DFT results

According to DFT-r2SCAN, Ir5LaSi2 (space group Immm) has an elastic stiffness C11 of 309 GPa, an elastic stiffness C12 of 172 GPa, an elastic stiffness C13 of 162 GPa, an elastic stiffness C22 of 423 GPa, an elastic stiffness C23 of 173 GPa and an elastic stiffness C33 of 337 GPa.

At the r2SCAN+rVV10 level, Hg3ZnSe4 (space group I-42m) shows an interband ε2 at 3 eV of 7.6 and an interband ε2 at 5 eV of 6.8.

At the DFT-r2SCAN level, La8Mg (space group I4/mmm) shows an average Bader charge of La of 0.06 e and an average Bader charge of Mg of -0.48 e.

At the DFT-HSE06 level, Hf2Li6O7 (space group C2/c) shows a calculated Eg^dir of 5.94 eV, a calculated E_gap with SO coupling of 5.92 eV and a calculated min. direct gap (incl. SOC) of 5.92 eV.

According to DFT-HSE06, PbSr2Te3 (space group Immm) has a calculated Eg^dir of 2.20 eV, a calculated E_gap with SO coupling of 1.78 eV and a calculated min. direct gap (incl. SOC) of 1.83 eV.

At the DFT-HSE06 level, Br2CEuN2Sr (space group Cm) shows a calculated energy gap of 3.18 eV.

According to DFT-r2SCAN, La2MnP3Pt7 (space group I-4m2) has a Pt 5d orbital occupancy per atom of 8.9, an occupied Pt 5d band center relative to the Fermi level of -3.79 eV, a P 3p orbital occupancy per atom of 3.6 and an occupied P 3p band center relative to the Fermi level of -4.99 eV.

At the r2SCAN+rVV10 level, Ag2GeTe4Tl2 (space group Fmm2) shows an energy above the convex hull of 0.0 meV/atom, a cohesive energy of 2.99 eV per atom, a ρ of 7.52 g/cc and an energy of formation including the spin-orbit interaction of -0.163 eV per atom.

At the DFT-r2SCAN level, B3CsF12Pb (space group Cm) shows an energy above the convex hull of 11 meV/atom, a cohesive energy of 4.99 eV per atom, a ρ of 3.70 g/cc and an energy of formation including the spin-orbit interaction of -3.049 eV per atom.

At the DFT-r2SCAN level, GeMnNi2 (space group Cmcm) shows a Ge 4p orbital occupancy per atom of 3.2 and an occupied Ge 4p band center relative to the Fermi level of -4.48 eV.

At the r2SCAN+rVV10 level, Cl10IrY6 (space group P-1) shows an average volume per atom of 27.4 Å^3/atom.

According to DFT-r2SCAN, LaRhSr2 (space group R3m) has a La 5d orbital occupancy per atom of 2.1, an occupied La 5d band center relative to the Fermi level of -1.88 eV, a La 4f orbital occupancy per atom of 0.2, an occupied La 4f band center relative to the Fermi level of -2.15 eV, a Rh 4d orbital occupancy per atom of 8.6 and an occupied Rh 4d band center relative to the Fermi level of -2.32 eV.

According to DFT-r2SCAN, In3Rh2 (space group P-3m1) has a worst-axis ρ0λ of 12.6 ×10⁻¹⁶ Ω m².

According to r2SCAN+rVV10, aluminum monoselenide (space group R3m) has an ab-plane effective electron mass of 0.43 m0 and a c-axis electron effective mass of 0.61 m0.

According to DFT-r2SCAN, Ca2Zn3 (space group Immm) has a Zn 3d orbital occupancy per atom of 10 and an occupied Zn 3d band center relative to the Fermi level of -7.31 eV.

According to DFT-r2SCAN, ordered Hf3In0.5Al0.5 (space group P4/mmm) has a σ_abs/V for a small spherical nanoparticle in water at λ = 400–700 nm of 14 μm²/μm³ and a σ_abs/V for a small spherical nanoparticle in water at λ = 700–1350 nm of 4.2 μm²/μm³.